Simulation summary

[B2GP-PLYP-D3(BJ)//ωB97X-D3(BJ)] gas-phase dissociative ionization e⁻ + InCl2(NEtMe) → InCl2 + NEtMe⁺ (rearranged) + 2 e⁻ (remark: not checked against measurements): thermochemical threshold at 0 K = 7.58 eV
[harmonic transition-state theory on optB88-vdW//rev-vdW-DF2] C2H5_ads → CH3CH_ads + H_ads on silicon-terminated Mo5Si3(110) (remark: the same calculation in rev-vdW-DF2 missed its lab check on barriers; the barrier may be too low, as DFT didn't follow the whole path): base-10 logarithm of the forward reaction rate constant in s⁻¹ at 200 °C = 5.4, base-10 logarithm of the forward reaction rate constant in s⁻¹ at 300 °C = 6.7, base-10 logarithm of the forward reaction rate constant in s⁻¹ at 400 °C = 7.6, log10 of the reverse rate coefficient in s⁻¹ per surface site at 300 °C, for unit coverages of the reacting species = 5.7
[r2SCAN+rVV10] sphalerite-structure AlN:(Zn,Ti) with 4.17 at.% Zn and 4.17 at.% Ti relative to all cations, zero stress, one Al44Zn2Ti2N48 special quasirandom structure (SQS): mean qB(Al) = 2.49 e, mean qB(Ti) = 2.03 e, mean qB(Zn) = 1.07 e, mean qB(N) = -2.41 e
[LC-ωPBE-D3(BJ)/SMD//B3LYP-D4] aqueous reaction SiF3(OSi(OSiH3)3) + H3PO4 → SiF3(OP(O)(OH)2) + Si(OH)(OSiH3)3, 1 M undissociated species in pure water, implicit solvent only (remark: checked against only a few measurements): free-energy change ΔG from reactants to products at 25 °C = 21.7 kJ mol⁻¹
[r2SCAN+rVV10] polar orthorhombic ZrO2 (space group 29) with a cation-site Ti fraction of 6.25%, (111)-oriented film at +2% epitaxial strain, biaxial, one Zr30Ti2O64 special quasirandom structure, uniform switching through the t-phase: mean displacement of the anion sublattice relative to the cation sublattice = 0.491 angstrom, effective anion charge averaged over the switching path = -1.95 e
[PBEsol] rhodium silicide RhSi (space group P213, #198), oxygen displaced off-center from the silicon lattice site (remark: not checked against measurements): defect formation energy relative to the lowest-energy O site at the Rh-rich limit where a native defect becomes spontaneous = 0.00 eV, defect formation energy relative to the lowest-energy O site at the Si-rich limit where a native defect becomes spontaneous = 3.25 eV, formation energy above that of the most favorable O site, for chemical potentials at the middle of their allowed range = 0.93 eV
[r2SCAN] amorphous gallium zinc oxide with an atomic Ga:Zn ratio of 1:2, O atom (bonded to 2 Ga and 1 Zn; 3.53 Å from the defect) at interstitial H (charge +1; as a hydroxyl; nearest metals Ga at 2.4 Å, Zn at 2.5 Å, Zn at 2.6 Å, Ga at 2.8 Å and Zn at 3.1 Å) (remark: such values missed their lab check; a learned potential made the glass): oxygen-17 quadrupolar coupling C_Q = 5.74 MHz, electric field gradient asymmetry parameter = 0.45
[RPBE ΔSCF on r2SCAN+rVV10 geometries] bare RuAl(110), C atom (in C4H4S; bonded to H, C and S, and to Al and Ru of the surface) of reacted thiophene (rearranged), coverage 1.00 per nm² (remark: not checked against measurements; other products may be lower): core-level C 1s binding-energy shift (relative to C bonded to H, C and S in gaseous thiophene, after adding the adsorbate-free surface's work function) = -1.61 eV
[transition-state theory on optB88-vdW//r2SCAN+rVV10] W (110), bare, bis(ethylcyclopentadienyl)ruthenium adsorbed, at a gas pressure of 10 Pa, in a 1.13 nm² simulation cell (remark: not checked against measurements; crowded by its periodic images; the adsorbed molecule has a nearly broken bond): log10 θ_mol,eq (fractional, non-reactive) at 250 °C = 0.0
[HSE06] beta-Si3N4, carbon-oxygen pair (C_{Si}–O_{i}), charge -1, spin 1/2, about C1 symmetry, nucleus: N with 3 Si at 1.73 to 1.75 Å, 2.75 Å from the atom with the most spin (remark: this charge is never the stable one): spin-up minus spin-down p occupation in the atom's PAW sphere = 0.019 electrons
[PBEsol on HSE06 geometries] h-BN, vacancy-hydrogen pair (V_{B}–H_{i}), at the measured lattice, charge -1, spin 1/2, about C2v symmetry, nucleus: N with 2 B at 1.39 to 1.41 Å, with the most spin, mean of 2 alike: a_iso(¹⁴N) = 67.6 MHz, ¹⁴N anisotropic hyperfine constant b (A∥ = a + 2b) = 20.3 MHz, CQ(¹⁴N) = 0.83 MHz, local spin population from Voronoi analysis = 0.403 electrons
[r2SCAN+rVV10] Bi_4 cluster on the clean distorted cubic TaN(100) surface, lowest total energy among the structures sampled, no cluster-surface reaction (remark: this method missed its lab check; the slab's magnetism may be an artefact; a soft, vacancy-free slab, unlike the real crystal): binding energy per atom relative to isolated adatoms (positive = bound) = 0.39 eV, single-atom removal energy, referenced to an isolated adatom on the surface = 0.48 eV, per-atom atomisation energy of the adsorbed cluster into gas-phase atoms, leaving the clean slab = 3.09 eV, fragmentation energy into adsorbed clusters of 2 and 2 atoms = 0.41 eV
[optB88-vdW//rev-vdW-DF2] formation of COOH* and H* from HCOOH* on the Ru(0001) slab with EtCp preadsorbed at a surface density of 1.3 nm⁻², A = 1.59 nm² (remark: the same calculation in rev-vdW-DF2 missed its lab check on clean surfaces' barriers; any barrier to entering the layer is left out): saddle-point energy with respect to the gaseous reactant = -0.53 eV
[scalar-relativistic Hartree-Fock] isolated Hf⁰–Pt⁰ atom pair, lowest electronic state found, relative to the separated-atom limit (remark: not checked against measurements; lacks spin-orbit coupling, which matters here): interatomic potential energy U(r) at r = 1.8 Å = 4.166 eV, interatomic potential energy U(r) at r = 2 Å = 0.067 eV
[r2SCAN+rVV10] hydroxylated monoclinic HfO2(-111) slab carrying 2.3 bridging and 2.3 terminal OH groups per square nanometer, band of the skeletal bend at CH bonded to two C (mixed with the skeletal bend at C bonded to two C and N; the 2nd highest in wavenumber of 3 such; 2 modes per cell) at the reacting site after the step OH* + aniline → NHPh* + H2O, simulation cell of 1.3 nm² (remark: the product may have lower forms): weight of the assigned motion in the band = 38 %
[HSE06 (partly with r2SCAN force constants) + T-matrix and Boltzmann transport] 3C-SiC (space group F-43m, #216), chlorine interstitial defect (Cl_{i}), defects of charge +1 at 1×10²⁰ cm⁻³, 300 K, single-mode relaxation time approximation, no scattering by free electrons or holes (remark: the same calculation in r2SCAN missed its lab check on dopants that give free carriers; the defect's scattering is probably a little low; may not be converged in the phonon mesh; from a small supercell, whose images affect the defect strongly): 50% accumulation frequency of the lattice thermal conductivity = 2.3 THz, phonon mean free path (MFP) at which cumulative κ reaches 50% of the total = 2300 nm
[r2SCAN-D4//ωB97X-D3(BJ)] the gas-phase dissociative ionization e⁻ + GaH(OH) → Ga(OH) + H⁺ + 2 e⁻ (remark: not checked against measurements): thermochemical threshold at 0 K = 14.81 eV
[r2SCAN with semicore states] amorphous In-Ga oxide (In:Ga = 1:2), O atom (bonded to 2 In and 1 Ga at 2.01 to 2.11 Å), defect-free, quenched sample 1 (remark: such values missed their lab check; a learned potential made the glass): oxygen-17 quadrupolar coupling C_Q = 5.14 MHz
[DD-PBE0 on HSE06 geometries] diamond cubic Si, sulfur-vacancy complex (S_{Si}–V_{Si}), charge +1, spin 1/2, about Cs symmetry, nucleus: Si with 3 Si at 2.36 to 2.48 Å, 3.66 Å from the atom with the most spin, mean of 2 alike: local spin population from Voronoi analysis = 0.032 electrons
[HSE06 on r2SCAN geometries] Sn-substituted 4H-SiC (P63mc, 6.25% of C atoms replaced, dopant density 3.0×10²¹ cm⁻³), periodic neutral impurity centers of 3m symmetry, hexagonal site with a first shell of 4 Si, pristine r2SCAN lattice vectors, non-SOC calculation (remark: not checked against measurements; another form is close in energy, and other methods may prefer it; a negative gap means that bands overlap; the doped cell is a semimetal): computed bandgap from the top of the filled bands to the bottom of the empty bands in the doped cell, on the sampled k-mesh = -0.840 eV
[LAK + Boltzmann transport with a constant mean free path] Chevrel phase CdMo6S8, DFT-r2SCAN optimised crystal structure (remark: not checked against measurements): [ρ(B) − ρ(0)]/ρ(0) (orbital, B ⊥ J, mean of three axes, Bλ = 100 T nm) = 1.4 %, [ρ(B) − ρ(0)]/ρ(0) (orbital, B ⊥ J, mean of three axes, Bλ = 1000 T nm) = 35 %, relative resistivity change from orbital motion in a longitudinal magnetic field, averaged over three axes at Bℓ = 100 T nm = 0.96 %, relative resistivity change from orbital motion in a longitudinal magnetic field, averaged over three axes at Bℓ = 1000 T nm = 23 %
[a collision-limit estimate on CCSD(T)//PBE0-D3(BJ)] the gas-phase reaction In(NH2) → In + NH2 (remark: not checked against measurements; spin-orbit coupling is treated only roughly): upper bound on log10(k∞/s⁻¹) at 200 °C = -17.1, upper bound on log10(k∞/s⁻¹) at 300 °C = -11.4, upper bound on log10(k∞/s⁻¹) at 400 °C = -7.5
[r2SCAN] aluminum nitride AlN (space group P63mc, #186), wurtzite, [2-1-10] tension under constant 2 GPa hydrostatic tensile stress, other stress components relaxed, stress and strain relative to the hydrostatic state: true stress at 1% tensile strain = 3.39 GPa, true stress at 2.5% tensile strain = 8.17 GPa, true stress at 5% tensile strain = 15.4 GPa, true stress at 7.5% tensile strain = 21.7 GPa, true stress at 10% tensile strain = 27.2 GPa, true stress at 12.5% tensile strain = 31.8 GPa
[HSE06] Cu on Hf's site in free-standing monolayer 1T-HfS2 (remark: the defect holds the carrier little better than the perfect sheet does; an unsure charge correction; such values missed their lab check): E(+/2+) - E_VBM = -0.40 eV, E_CBM - E(+/2+) = 2.58 eV, ε(+2/+1) vs. vacuum = -7.45 eV